According to HSE06, Ta$_4$NbW (space group No. 123) has a calculated band gap of 0.00 eV.
According to HISS, MnPt$_2$Pd$_6$ (space group No. 12) (remark: not the ground state) has a calculated band gap of 0.00 eV.
At the HISS level, a (10$\bar{1}$1) slab of TiIr$_3$ (space group No. 194) (9.6 Å film) shows a calculated band gap of 0.00 eV.
According to GW (G0W0@HSE06), Pt2AgS3 (space group P-3m1) has a calculated band gap of 0.60 eV.
According to HSE06, a (0001) slab of Pt$_3$Pd (space group No. 194) (4.6 Å film) has a calculated band gap of 0.00 eV.
At the HSE06 level, a (11$\bar{2}$0) slab of TaVB$_4$ (space group No. 191) (6.1 Å film) shows a calculated band gap of 0.00 eV.
At the LDA level, a (1 0 0) slab of Mg$_2$AgGaS$_4$ (space group No. 121) (5.7 Å film) shows a calculated band gap of 1.63 eV.
At the LDA level, TiAu$_8$ (space group No. 139) shows a calculated band gap of 0.00 eV.
According to HISS, a (0 1 0) slab of Pd$_4$Ni$_2$Ge$_2$Si (space group No. 38) (10.9 Å film) has a calculated band gap of 0.00 eV.
According to PBEsol, a (0 1 0) slab of Hf$_4$CN (space group No. 65) (15.1 Å film) has a calculated band gap of 0.00 eV.
At the HISS level, NbVRu$_2$ (space group No. 123) shows a calculated band gap of 0.00 eV.
At the LDA level, the (100) surface of Ag2SiSe3 (space group Cmc21) (18.0 Å film) shows a calculated band gap of 0.85 eV.